First-principles data

transition-state theory on rev-vdW-DF2//r2SCAN+rVV10 predicts that the reaction [C6H4N3]* + MoCl5 → Cl* + [C6H4N3]MoCl4 at a full inhibitor layer of benzotriazole (bound by benzotriazole + NH2* → C6H4N3* + NH3; 3.4 per nm²), less one molecule per cell, on a-Si3N4 surface bearing 4.3 NH2 groups and 4.3 NH groups per nm² (1.16 nm² supercell, gas pressure 10 Pa) (remark: not checked against measurements; its edge-sharing tetrahedra may be unusually reactive; one patch of a glass that a learned potential made; the slab has a lower form; with estimated vibrations) has a log10 of the net rate per site in s⁻¹, ignoring competing reactions (250 °C) of -1.5, a log10 of the net rate per site in s⁻¹, ignoring competing reactions (400 °C) of -1.6 and a log10 of the net rate per site in s⁻¹, ignoring competing reactions (550 °C) of -1.7.
transition-state theory on ωB97M-V//r2SCAN+rVV10 gives the reaction O-H* + HfCl4 → O-HfCl3* + HCl at a full inhibitor layer of aniline (bound by aniline → C6H6N* + H*; 1.4 per nm²), less one molecule per cell, on dehydrated surface of amorphous SiO2 bearing strained, exposed Si centers and 1.4 free OH groups per square nanometer (1.45 nm² supercell, gas pressure 10 Pa) (remark: not checked against measurements; one patch of a glass that a learned potential made; the slab has a lower form; with estimated vibrations) a log10 of the net rate per site in s⁻¹, ignoring competing reactions (150 °C) of -3.2, a log10 of the net rate per site in s⁻¹, ignoring competing reactions (250 °C) of -0.4 and a log10 of the net rate per site in s⁻¹, ignoring competing reactions (350 °C) of -0.2.
transition-state theory on rev-vdW-DF2//r2SCAN+rVV10 predicts that the reaction Hf(NMe2)4 → Hf(NMe2)3* + NMe2* (Hf(NMe2)4 = tetrakis(dimethylamido)hafnium) at a full inhibitor layer of butanethiol (bound by BuSH → C4H9S* + ½ H2; 5.7 per nm²), less one molecule per cell, on bare Ru(0001) (1.57 nm² cell, gas at 10 Pa) (remark: not checked against measurements; from a constrained structure, not a true saddle; the final products' energy is unknown; with estimated vibrations) has a log10 of the net rate per site in s⁻¹, ignoring competing reactions (150 °C) of -63.9, a log10 of the net rate per site in s⁻¹, ignoring competing reactions (250 °C) of -52.9 and a log10 of the net rate per site in s⁻¹, ignoring competing reactions (350 °C) of -45.5.
transition-state theory on HSE06-D3(BJ)//r2SCAN+rVV10 predicts that the reaction O-H* + PH3 → O-PH2* + H2 on amorphous HfO2 with 6.7 OH per nm² (1.19 nm² cell, gas at 10 Pa) (remark: r2SCAN+rVV10 missed its lab check on sticking probabilities; a lower path may exist; one patch of a glass that a learned potential made; with estimated vibrations) has a log10 of the net rate per site in s⁻¹, ignoring competing reactions (150 °C) of -20.4, a log10 of the net rate per site in s⁻¹, ignoring competing reactions (250 °C) of -16.3, a log10 of the net rate per site in s⁻¹, ignoring competing reactions (350 °C) of -13.5 and a log10 of the net rate per site in s⁻¹, ignoring competing reactions (450 °C) of -11.5.
transition-state theory on r2SCAN+rVV10 gives the reaction O-[C4H12NSi]* + MoO2Cl2 → O-MoOCl2(O[C4H12NSi])* at a full inhibitor layer of bis(dimethylamino)dimethylsilane (bound by SiMe2(NMe2)2 + H* → SiC4H12N* + C2H7N; 1.8 per nm²) on amorphous Al2O3 with 7.2 OH per nm² (1.11 nm² cell, gas at 10 Pa) (remark: not checked against measurements; one patch of a glass that a learned potential made; the product can fall back, so it assumes a further step that takes 1 s; the slab has a lower form; with estimated vibrations) a log10 of the net rate per site in s⁻¹, ignoring competing reactions (250 °C) of -7.6, a log10 of the net rate per site in s⁻¹, ignoring competing reactions (400 °C) of -6.1 and a log10 of the net rate per site in s⁻¹, ignoring competing reactions (550 °C) of -7.5.
transition-state theory on optB88-vdW//r2SCAN+rVV10 gives the reaction MoF6 → MoF5* + F* at a full inhibitor layer of aniline (bound by aniline → C6H6N* + ½ H2; 2.0 per nm²) on bare W(110) slab (1.48 nm² supercell, gas pressure 10 Pa) (remark: not checked against measurements; an unconfirmed saddle; other bonds change too; with estimated vibrations) a log10 of the net rate per site in s⁻¹, ignoring competing reactions (250 °C) of 4.2, a log10 of the net rate per site in s⁻¹, ignoring competing reactions (400 °C) of 4.1 and a log10 of the net rate per site in s⁻¹, ignoring competing reactions (550 °C) of 3.8.